DFT results

Pb2CGe (No. 186) was studied in DFT-PBEsol, where its lowest zone-centre optic mode frequency (negative when imaginary) equals 20.90 1/cm.

Within DFT-PBEsol, ordered YFe2Si1.5Ge0.5 (No. 38) is found to have a lowest zone-centre optic mode frequency (negative when imaginary) of 112.2 1/cm.